Q: What does DFT-LDA give for the (11-20) surface of Ga2AlAsSb2 (P3m1) (4.2 Å film) (remark: doubtful: it includes the strain energy of another functional's geometry)?
A: The surface energy σ is 0.56 J/m^2.

Task: estimate the PET-MAD-S 1.6 (machine-learned potential) result for the (111) facet of Au (21.2 Å film).
Answer: surface energy σ 0.83 J/m^2
As measured, Au (Fm-3m) has a mean surface energy of 1.4 J/m² (solid-vapor).

Q: What does DFT (PBE) give for the (100) surface of In2O3 (Pbcn) (16.0 Å film) (remark: doubtful: it includes the strain energy of another functional's geometry)?
A: The surface energy σ is 1.03 J/m^2.

Q: What does DFT-LDA give for the (100) facet of Nb1 O4 Ti1 (Cmmm) (13.1 Å film)?
A: The surface energy σ is 0.95 J/m^2.